Simulation summary

LDA+SOC predicts that PtTeO (P4/mmm) has a DOS within ~0.4 eV of EF of 0.581 states/eV per atom.
HSE06 gives CdGeZn₂O₄ (P2/m) (in the unit cell of CdSnZn₂O₄) a threshold energy for strong absorption (10 per micrometer) of 2.913 eV, a spectral reflectance at 589 nm of 20.74 %, an index of refraction at 589 nm of 2.673, an imaginary refractive index (589 nm) of 0.000, an index of refraction at 193 nm of 1.720 and an imaginary refractive index (193 nm) of 1.384.
HSE06 predicts that P4Se3 (R-3m) has a DOS within ~0.2 eV of EF of 0.039 states/eV per atom.
r2SCANh gives C₂I₄O₂Pt₂ (C2/c) (under biaxial strain of -2.25% in the (001) plane, other dimensions fixed) a computed min. direct gap of 2.486 eV.